Calculated properties

compound & system & functional & remark & result \\
\hline
InAs (F-43m) with Zr replacing 3.12% of the In atoms (5.6×10²⁰ cm⁻³) & periodic array of neutral dopants, at the undoped r2SCAN+rVV10 lattice, site symmetry 222, no spin-orbit coupling & LAK on r2SCAN geometries & not checked against measurements; another form is close in energy, and other methods may prefer it; dopant states pin the Fermi level, so the carrier count is an estimate & cell volume times rms matrix element of the dopant potential between conduction states separated by 0.90 Å⁻¹ and lying 1.27 eV from the band edge 120 eV Å³ \\
AlAs (F-43m) with Te replacing 3.12% of the As atoms (6.8×10²⁰ cm⁻³) & regularly spaced neutral dopants, constrained to the pristine r2SCAN cell, no SO coupling & HSE06 on r2SCAN geometries & not checked against measurements & cell volume times rms matrix element of the dopant potential between conduction states separated by 1.11 Å⁻¹ and lying 0.00 eV from the band edge 90 eV Å³ \\
Ga-site-doped InGaZnO$_4$ (R3m, Ge/(Ge + Ga) = 4 at.%, N_Ge = 4.9×10²⁰ cm⁻³) & layered Ga/Zn ordering, periodically repeated neutral impurities, r2SCAN lattice of the pure host crystal, spin-orbit coupling not included & TASK on r2SCAN geometries & not checked against measurements & cell volume times rms matrix element of the dopant potential between conduction states separated by 0.50 Å⁻¹ and lying 0.80 eV from the band edge 120 eV Å³ \\
ZnO:Ce (P6₃mc) with [Ce] = 8.8×10²⁰ cm⁻³ (2.08% of Zn sites) & neutral dopant array, unrelaxed cell (undoped r2SCAN lattice), site symmetry m, SOC off & TASK on r2SCAN geometries & not checked against measurements; another form is close in energy, and other methods may prefer it; the relaxation didn't fully converge & cell volume times rms matrix element of the dopant potential between conduction states separated by 0.60 Å⁻¹ and lying 1.05 eV from the band edge 49 eV Å³ \\
2H-CdS (P6₃mc) with Al substituting for 2.78% of the Cd, 5.5×10²⁰ cm⁻³ & neutral dopant repeated periodically, cell clamped at the dopant-free r2SCAN+rVV10 lattice, SO coupling ignored & r2SCAN meta-GGA & not checked against measurements & cell volume times rms matrix element of the dopant potential between conduction states separated by 0.47 Å⁻¹ and lying 0.85 eV from the band edge 49 eV Å³ \\
germanium-doped α-Ga$_2$O$_3$ (R-3c), 3.12% Ga-site substitution, 1.3×10²¹ cm⁻³ & regularly spaced neutral dopants, constrained to the pristine r2SCAN cell, no SO coupling & r2SCAN meta-GGA & not checked against measurements & cell volume times rms matrix element of the dopant potential between conduction states separated by 0.70 Å⁻¹ and lying 1.31 eV from the band edge 63 eV Å³ \\
Sb-doped anatase TiO$_2$ (I41/amd) with 3.12% of the Ti sites substituted (9.1×10²⁰ cm⁻³) & regularly spaced neutral dopants, constrained to the pristine r2SCAN cell, no SO coupling & r2SCAN meta-GGA & not checked against measurements & cell volume times rms matrix element of the dopant potential between conduction states separated by 0.66 Å⁻¹ and lying 0.12 eV from the band edge 38 eV Å³ \\
F-43m InAs with [Pb_In] = 1.1×10²¹ cm⁻³ (6.25% of In sites) & neutral dopant repeated periodically, cell clamped at the dopant-free r2SCAN+rVV10 lattice, SO coupling ignored & r2SCAN meta-GGA & not checked against measurements; the doped cell's gap is inverted; its carriers are neither clearly free nor bound & cell volume times rms matrix element of the dopant potential between conduction states separated by 1.03 Å⁻¹ and lying 1.19 eV from the band edge 170 eV Å³ \\
InAlP2 (P-4m2) with Se on 3.12% of the P sites (6.8×10²⁰ cm⁻³) & ordered alloy, periodic array of neutral dopants, at the undoped r2SCAN lattice, no spin-orbit coupling & TASK on r2SCAN geometries & not checked against measurements & cell volume times rms matrix element of the dopant potential between conduction states separated by 1.11 Å⁻¹ and lying 0.14 eV from the band edge 90 eV Å³ \\
F-43m BP with [C_B] = 1.3×10²¹ cm⁻³ (3.12% of B sites) & regularly spaced neutral dopants, constrained to the pristine r2SCAN cell, no SO coupling & HSE06 on r2SCAN geometries & not checked against measurements & cell volume times rms matrix element of the dopant potential between conduction states separated by 0.69 Å⁻¹ and lying 0.04 eV from the band edge 54 eV Å³ \\
Hf-doped anatase TiO$_2$ (I41/amd) with 1.56% of the Ti sites substituted (4.6×10²⁰ cm⁻³) & regularly spaced neutral dopants, constrained to the pristine r2SCAN cell, no SO coupling & TASK on r2SCAN geometries & not checked against measurements & cell volume times rms matrix element of the dopant potential between conduction states separated by 0.66 Å⁻¹ and lying 0.12 eV from the band edge 37 eV Å³ \\
InGaZnO4 (R3m) with Se on 11.1% of the Ga sites (1.4×10²¹ cm⁻³) & crystal with Ga and Zn in separate layers, periodic array of neutral dopants, at the undoped r2SCAN lattice, site symmetry m, no spin-orbit coupling & HSE06 on r2SCAN geometries & not checked against measurements; another form is close in energy, and other methods may prefer it & cell volume times rms matrix element of the dopant potential between conduction states separated by 0.73 Å⁻¹ and lying 1.51 eV from the band edge 100 eV Å³ \\
Sn-doped anatase TiO$_2$ (I41/amd) with 3.12% of the Ti sites substituted (9.1×10²⁰ cm⁻³) & regularly spaced neutral dopants, constrained to the pristine r2SCAN cell, no SO coupling & TASK on r2SCAN geometries & not checked against measurements & cell volume times rms matrix element of the dopant potential between conduction states separated by 0.66 Å⁻¹ and lying 0.12 eV from the band edge 61 eV Å³ \\
β-phase Ga$_2$O$_3$ (C2/m) doped on Ga sites to La/(La + Ga) = 1.67 at.% (6.3×10²⁰ La atoms/cm³) & r2SCAN cell dimensions of the dopant-free crystal, periodic neutral dopants on 6-coordinate sites with O ligands, spin-orbit effects excluded & r2SCAN meta-GGA & not checked against measurements & cell volume times rms matrix element of the dopant potential between conduction states separated by 0.56 Å⁻¹ and lying 0.92 eV from the band edge 31 eV Å³ \\
InP (F-43m) with Tl on 1.56% of the In sites (3.1×10²⁰ cm⁻³) & periodic array of neutral dopants, at the undoped r2SCAN+rVV10 lattice, no spin-orbit coupling & r2SCAN meta-GGA & not checked against measurements & cell volume times rms matrix element of the dopant potential between conduction states separated by 0.93 Å⁻¹ and lying 0.88 eV from the band edge 76 eV Å³ \\
BP (F-43m) with C replacing 1.56% of the B atoms (6.7×10²⁰ cm⁻³) & regularly spaced neutral dopants, constrained to the pristine r2SCAN cell, no SO coupling & TASK on r2SCAN geometries & not checked against measurements & cell volume times rms matrix element of the dopant potential between conduction states separated by 0.69 Å⁻¹ and lying 0.04 eV from the band edge 76 eV Å³ \\
In-substituted α-Ga$_2$O$_3$ (R-3c, 1.56% In on the Ga site, 6.5×10²⁰ cm⁻³) & regularly spaced neutral dopants, constrained to the pristine r2SCAN cell, no SO coupling & r2SCAN meta-GGA & not checked against measurements & cell volume times rms matrix element of the dopant potential between conduction states separated by 0.59 Å⁻¹ and lying 1.04 eV from the band edge 24 eV Å³ \\
GaP (F-43m) with O on 6.25% of the P sites (1.5×10²¹ cm⁻³) & periodic array of neutral dopants, at the undoped r2SCAN lattice, no spin-orbit coupling & LAK on r2SCAN geometries & not checked against measurements & cell volume times rms matrix element of the dopant potential between conduction states separated by 1.15 Å⁻¹ and lying 0.03 eV from the band edge 66 eV Å³ \\
GaN (hexagonal, P63mc) with 2.78% Ti occupancy on the Ga site (1.2×10²¹ cm⁻³) & neutral dopant array, unrelaxed cell (undoped r2SCAN lattice), site symmetry m, SOC off & LAK on r2SCAN geometries & not checked against measurements; another form is close in energy, and other methods may prefer it; dopant states pin the Fermi level, so the carrier count is an estimate & cell volume times rms matrix element of the dopant potential between conduction states separated by 0.61 Å⁻¹ and lying 1.21 eV from the band edge 35 eV Å³ \\
Ga-site-doped InGaZnO$_4$ (R3m, La/(La + Ga) = 6.25 at.%, N_La = 7.7×10²⁰ cm⁻³) & layered Ga/Zn ordering, periodically repeated neutral impurities, r2SCAN lattice of the pure host crystal, spin-orbit coupling not included & LAK on r2SCAN geometries & not checked against measurements & cell volume times rms matrix element of the dopant potential between conduction states separated by 0.60 Å⁻¹ and lying 1.09 eV from the band edge 44 eV Å³ \\
InN:C (P6₃mc) with [C] = 8.9×10²⁰ cm⁻³ (2.78% of In sites) & neutral dopant array, unrelaxed cell (undoped r2SCAN lattice), site symmetry m, SOC off & LAK on r2SCAN geometries & not checked against measurements & cell volume times rms matrix element of the dopant potential between conduction states separated by 0.55 Å⁻¹ and lying 1.44 eV from the band edge 42 eV Å³ \\
F-43m AlAs with [Te_As] = 1.4×10²¹ cm⁻³ (6.25% of As sites) & regularly spaced neutral dopants, constrained to the pristine r2SCAN cell, no SO coupling & r2SCAN meta-GGA & not checked against measurements & cell volume times rms matrix element of the dopant potential between conduction states separated by 1.11 Å⁻¹ and lying 0.00 eV from the band edge 73 eV Å³ \\
InP (F-43m) with Al replacing 3.12% of the In atoms (6.1×10²⁰ cm⁻³) & neutral dopant repeated periodically, cell clamped at the dopant-free r2SCAN+rVV10 lattice, SO coupling ignored & LAK on r2SCAN geometries & not checked against measurements & cell volume times rms matrix element of the dopant potential between conduction states separated by 0.93 Å⁻¹ and lying 0.90 eV from the band edge 35 eV Å³ \\
aluminum-doped α-Ga$_2$O$_3$ (R-3c), 3.12% Ga-site substitution, 1.3×10²¹ cm⁻³ & regularly spaced neutral dopants, constrained to the pristine r2SCAN cell, no SO coupling & LAK on r2SCAN geometries & not checked against measurements & cell volume times rms matrix element of the dopant potential between conduction states separated by 0.70 Å⁻¹ and lying 1.31 eV from the band edge 27 eV Å³ \\